| crystal | space group | method | V/N [Å^3/atom] |
|---|---|---|---|
| Fe<sub>2</sub>CoNiB<sub>2</sub> | Fmm2 | DFT-LDA | 8.2 |